{"compound": "monoclinic HfS9SeSn4", "space_group": "Cm, monoclinic", "system": "isolated sheet, N = 2 layers", "method": "r2SCAN+D3(BJ)-ATM", "cleavage energy [J/m2]": 0.24}